Computed values

With DFT-r2SCAN, we obtain for In2Ni3Fe3N2 (01-12) in No. 166 a surface energy of 1.22 J/m2.

Calculations on AlCrMn2 in No. 225 with DFT-r2SCAN yield a net magnetization of 1.09 μB/atom.

With r2SCAN+U, we obtain for the neutral V_O defect in NbNiBa2O6 in No. 186 a total magnetic moment difference (cell with one vacancy minus perfect cell) of 0.00 μB.

With r2SCAN+rVV10, we obtain for Th5SrSb3 in No. 139 a theoretical density of 9.53 g/cm3, a decomposition energy (negative if stable) of 18 meV atom⁻¹, a cohesive energy per atom of 5.47 eV atom⁻¹ and a total DOS at the Fermi energy of 0.71 per eV per atom.

Calculations on Al2Ni7O10 in No. 2 with r2SCAN+U yield a G of 109 GPa and an E-modulus of 275 GPa.

Calculations on a neutral O vacancy in Sr2RuTaO6 in P21/c (O-rich) with DFT-r2SCAN yield an E_f of 5.11 eV.

With HSE06+D3, we obtain for Sn2AlLiS4 in No. 2 a formation energy from the elements of -0.92 eV atom⁻¹.

With DFT-r2SCAN, we obtain for ZnMgSe2 in No. 115 a theoretical density of 4.21 g/cm3, a decomposition energy (negative if stable) of 10 meV atom⁻¹ and a cohesive energy per atom of 3.21 eV atom⁻¹.